crystal & space group & system & functional & remark & highest phonon wavenumber at q = 0 (without LO–TO splitting) [1/cm] \\
\hline
trigonal ordered In$_{0.5}$Sc$_{0.5}$N & P3m1, no. 156 & - & DFT-LDA & without LO-TO splitting & 573 \\
In7As3PSb3 & P1 & - & PET-OMat-S+D3(BJ) (machine-learned potential) & without LO-TO splitting & 298 \\
InGaSe2 & - & sheet, +4% biaxial strain in its plane & DFT-LDA & without LO-TO splitting & 259 \\
orthorhombic tantalum silicide TaSi & Cmmm, no. 65 & - & DFT (PBE) & without LO-TO splitting & 385 \\